Computed values

| Compound | Symmetry | Functional | Result |
|---|---|---|---|
| orthorhombic C2 F3 La3 O9 Si1 | Amm2, No. 38 | DFT (r2SCAN) | mass density 4.750 g/cc; mean nearest-neighbour distance 1.704 Å; a-axis lattice constant 5.112 Å; b 12.30 Å; cell parameter along the c axis 7.449 Å; average distance from C to its 3 nearest neighbors 1.294 Å |
| hexagonal C1 Li1 Na1 O3 | P6$_{3}$/mmc, No. 194 | hybrid DFT (HSE06) | mass density 2.076 g/cc; mean nearest-neighbour distance 1.659 Å; a-axis lattice constant 5.062 Å; cell parameter along the c axis 6.483 Å; average distance from Na to its 6 nearest neighbors 2.310 Å; average distance from Li to its 6 nearest neighbors 2.538 Å |
| monoclinic Pd1 Pt4 Te1 | Cm, No. 8 | DFT (PBEsol) | mass density 17.38 g/cc; mean nearest-neighbour distance 2.716 Å; a-axis lattice constant 8.394 Å; b 4.763 Å; cell parameter along the c axis 5.568 Å; β (conventional cell) 119.4 deg |
| monoclinic Al2 As1 Ga1 In3 N5 | Cm, No. 8 | DFT (r2SCAN) | mass density 5.756 g/cc; mean nearest-neighbour distance 2.039 Å; a-axis lattice constant 13.06 Å; b 3.404 Å; cell parameter along the c axis 8.321 Å; β (conventional cell) 107.0 deg |